First-principles data

| formula | symmetry | system | theory | remark | result |
|---|---|---|---|---|---|
| ZnCoC4N4Se4 | I-4 | - | HSE06 hybrid DFT | - | hole mass (harmonic mean over directions) 3.048 m_e; largest spin moment on one atom 2.513 μB |
| ordered Hf0.4Zr0.6N | I4/mmm | - | SevenNet-0 (machine-learned potential) | without LO-TO splitting | highest zone-center phonon 440 cm⁻¹ |
| C6H7FO3 | P1 | at 2 GPa | rVV10 | - | hole mass (harmonic mean over directions) 4.993 m_e |
| LaBiO3 | C2/m | - | MACE-MPA-0 (machine-learned potential) | - | lowest optical phonon at the zone centre (negative if imaginary) -103.0 cm⁻¹ |